Within HSE06, ScBiO$_3$ [R3c] is found to have a calculated least direct gap of 4.36 eV and a calculated band gap with spin-orbit coupling of 3.83 eV.

Within r2SCAN+rVV10, Si$_2$Se$_3$S [C2] is found to have a net moment of 0.00 μB per atom.

TcPbO$_3$ [C2/c] was studied in HSE06, where its calculated band gap equals 2.42 eV.

a (12$\bar{3}$2)-oriented AlTm$_3$O$_6$ surface [R$\bar{3}$] was studied in r2SCAN, where its surface energy equals 1.64 J/m².